- bare Co(0001), surface Co atom (bonded to 9 Co, and to O of the adsorbate; 0.1 Å above the adsorbate-free surface's top heavy atom; one of 3 alike) beside reacted N2O (split into N2 (on Co) and O (on Co)), coverage 1.19 per nm²: r2SCAN on r2SCAN+rVV10 geometries (remark: other products may be lower) ground-state Bader charge of Co 0.26 e, Bader charge of Co with the core hole (hole charge included) 0.11 e, ground-state spin moment localized on Co 1.89 μB, local spin magnetic moment on Co in the core-hole state 0.57 μB